Simulation summary

compound & symmetry & case & method & volume per atom [Å³/atom] \\
\hline
Pt$_6$GeSi$_2$ & P31m & (0001)-plane biaxial strain: +1.5% & PET-MAD-S 1.6 (machine-learned potential) & 15.2 \\
GeCTe$_4$ & C2 & at 3 GPa & PBE & 27.5 \\
B$_2$NP & R3m & (0001)-plane biaxial strain: +3% & SevenNet-0 (machine-learned potential) & 9.2 \\
Li$_2$NbOsO$_6$ & R3 & - & SevenNet-0 (machine-learned potential) & 10.7 \\
In$_3$GaPSb$_3$ & Pmm2 & (001)-plane biaxial strain: +0.75% & MACE-MPA-0 (machine-learned potential) & 32.1 \\
Ti$_5$Nb$_2$N$_7$ & C2/m & (010)-plane biaxial strain: +0.75% & PET-OMat-S (machine-learned potential) & 10.1 \\
AlCNi3 & Pm-3m & - & LDA & 10.1 \\
LiPtIn2 & Fm-3m & - & optB86b-vdW & 17.8 \\